monoclinic HfO₂, Ruᵢ, spin state with total moment 1 μB for defect charge -1 and 0 μB for defect charge -2 | HISS (remark: one charge is never the lowest (negative U); the host also self-traps holes; such values missed their lab check) | emission linewidth at 0 K for hole capture by the -2 charge state 0.50 eV